- Tl2ReTc3O16 (P-1), (100) facet: r²SCAN+rVV10 semi-local DFT electron affinity (EA) 6.24 eV
- La3Sc2AsS6 (Cmc2_1): r²SCAN+rVV10 magnetic moment 0.00 μB/atom
- Hf4Ge2N3 (P-3m1), (10-12) facet: r2SCAN E_vac − E_F 4.00 eV
- BeB6C (C2/m), (10-1) facet: r2SCAN surface energy per unit area 2.69 J/m^2
- CdZn3Sn4N8 (P-4), (110) surface: r²SCAN+rVV10 surface energy per unit area 1.83 J/m^2
- MnGa6 (P2_1/m), (10-1) facet: r2SCAN E_vac − E_F 4.21 eV
- AlSi2C2N (P3m1): evGW0 computed band gap 3.85 eV
- W3TeSe5 (Cm), (11-4) facet: r²SCAN+rVV10 surface energy per unit area 0.92 J/m^2
- BaMg3GeBiI (P-3m1): HSE06 computed smallest direct gap 1.23 eV
- Li2TiN2 (P4_2/nmc): HSE06 computed band gap 2.85 eV
- Ni5B3 (I4/mcm), (001) facet, no spin: r2SCAN surface energy per unit area 2.28 J/m^2
- Ag9Au17Te (Imm2): r2SCAN density ρ 15.36 g/cm3, ΔE vs. competing phases 40 meV per atom, E_coh per atom 3.23 eV/atom, density of states at the Fermi energy 0.26 per eV per atom